| Crystal | Symmetry | System | Theory | Remark | Workfunction [eV] | measured |
|---|---|---|---|---|---|---|
| Co | P63/mmc | (30-31) surface, unreconstructed, terrace ending in a close pair of planes, vicinal to (10-10), second lowest-energy edge termination in PBEsol, whose least coordinated atom is Co with 6 neighbours | GGA-PBEsol | not checked against measurements | 4.55 | Co (hcp, P63/mmc): work function = 5 eV |
| titanium mononitride (TiN) | Fm-3m, no. 225 | (331) surface plane, Ti-terminated (111) terraces with unreconstructed steps, runner-up edge termination in PBEsol at μ halfway between the pure-element limits, least-coordinated atom Ti with 2 neighbours, N-poor by 0.33 atoms per period relative to bulk plus terraces | GGA-PBEsol | not checked against measurements | 3.76 | TiN (Fm-3m): work function = 4.5 eV (approximate value) |